Simulation summary

vdW-DF2 run on AgF₈H₄Li₃ (R3̄m) finished: energy of mixing from AgHF2 and LiHF2 in the R-3m structure = 31.92 meV/atom